With r²SCAN+rVV10, we obtain for Tl2NbBr6 (thallium niobium bromide) (P2_1/c) an effective mass of electrons of 1.60 m_e.
Calculations on CaInSn4 intermetallic (Cmmm) with DFT-r2SCAN yield a Ca 3d PDOS at EF (states/eV/Ca atom) of 0.32, an In 5s PDOS at EF (states/eV/In atom) of 0.12, an In 5p PDOS at EF (states/eV/In atom) of 0.33, a Sn 5s PDOS at EF (states/eV/Sn atom) of 0.071 and a Sn 5p PDOS at EF (states/eV/Sn atom) of 0.42.
With DFT-r2SCAN, we obtain for V4Mn3Rh intermetallic (P4/mmm) a g(EF) of 0.85 per eV per atom.
With DFT-r2SCAN, we obtain for Zr2Mn intermetallic (P-3m1) a formation energy per atom of 0.08 eV per atom.
Calculations on Cs2KPtO2 (cesium potassium platinum oxide) (Pnnm) with r²SCAN+rVV10 yield a Pt atomic magnetic moment μ(Pt) of 0.41 Bohr magnetons and an O atomic magnetic moment μ(O) of 0.20 Bohr magnetons.
Calculations on YSbSe3 (R-3) with r²SCAN+rVV10 yield a principal component of the electric field gradient at the selenium site of -16.4 ×10²¹ V/m² and a Se-site field-gradient asymmetry parameter of 0.43.
With DFT-r2SCAN, we obtain for Ni4S (nickel sulfide) (P-42_1c) a free-carrier plasma energy without interband screening of 2.13 eV, a lowest of the three principal unscreened plasma energies of 1.96 eV, a position of the lowest plasmon resonance of 20.94 eV, a solar-weighted absorptance of an optically thick sample of 45 %, a daylight transmittance of a 10 nm film of 25 % and an energy width ΔE of the hyperbolic window of 0.00 eV.
Calculations on Ir-193 Mossbauer data on CoRh5Ir4 intermetallic (P4/mmm) with DFT-r2SCAN yield an average isomer shift relative to Ir metal of 0.47 mm/s.